Calculated properties

When Cd3BeSeTe3 (Pmm2, no. 25) is calculated with DFT (PBEsol), the hole mass (harmonic mean over directions) is 0.179 m_e, the shear modulus (Hill average) is 17.18 GPa, the Young's modulus (Hill average) is 46.00 GPa, the Poisson's ratio (Hill average) is 0.339 and the longitudinal speed of sound in a polycrystal is 3.508 km/s.
When K3H2Cl (P-3m1, no. 164) is calculated with DFT (PBEsol), the elastic constant C33 is 26.76 GPa, the elastic constant C44 is 12.08 GPa, the Poisson's ratio (Hill average) is 0.231, the longitudinal speed of sound in a polycrystal is 4.074 km/s, the transverse speed of sound in a polycrystal is 2.409 km/s and the elastic Debye temperature is 271.5 K.